DFT results

- α-cristobalite SiO2(101) with 4.9 single silanols per nm², etch step (*O)Si(CH3)3 + HF(g) + H2O(g) → *OH + H2O(g) + SiF(CH3)3(g) (HF breaking the last Si-O back bond, with H2O as the proton's relay), 1.63 nm² cell: rev-vdW-DF2//r2SCAN+rVV10 (remark: not checked against measurements) co-adsorption energy of both molecules before reaction (negative if bound) -1.38 eV, reaction energy (from the separated reactants to the separated products) -0.13 eV, reaction energy (from the separated reactants to the adsorbed products, before desorption) -1.22 eV, desorption energy of both gaseous products 1.09 eV
- β-Si3N4(0001) with 6.0 × 10¹⁴ F/cm² and 6.0 × 10¹⁴ NH/cm², etch step (*N)SiF3 + HF(g) + H2O(g) → *NH + H2O(g) + SiF4(g) (HF breaking the last Si-N back bond, with H2O as the proton's relay; once the site has reacted with 2 HF), 1.50 nm² surface cell: rev-vdW-DF2//r2SCAN+rVV10 (remark: not checked against measurements) co-adsorption energy of both molecules before reaction (negative if bound) -0.99 eV, reaction energy (from the separated reactants to the separated products) -0.79 eV, reaction energy (from the separated reactants to the adsorbed products, before desorption) -1.47 eV, desorption energy of both gaseous products 0.68 eV